Calculated properties

Within rev-vdW-DF2, XeF2 on the 0.5 ML threefold-O (2×1) precovered Mo(110) surface (coverage 0.89 per nm², reacted: split into Xe (unbound) and 2 × F (on Mo), 2 Xe-F bonds opened) is found to have a closest bonding distance of adsorbate F to surface Mo of 2.11 Å.